Simulation summary

Formula & System & Functional & Remark & Initial-state O 1s binding-energy shift (relative to its element's mean in the defect-free film) [eV] & Initial-state O 1s binding-energy shift (relative to the same atom without the defect) [eV] \\
\hline
reduced-density amorphous InGaZnO$_{4}$ (ρ = 5.24 g cm⁻³) & O atom (bonded to 1 In and 2 Ga; 2.91 Å from the defect) at an O vacancy holding one H (charge +1; as H on metal; the missing O was bonded to 1 In, 1 Ga and 1 Zn; nearest metals Zn at 1.8 Å, In at 2.0 Å, Ga at 2.8 Å, Zn at 3.0 Å and Zn at 3.3 Å) & r2SCAN & not checked against measurements; a learned potential made the glass; the structure isn't a minimum in HSE06; without the cell's charged background, about 0.2 eV higher per unit of positive charge; with the core hole its sign may differ & 0.48 & -0.19 \\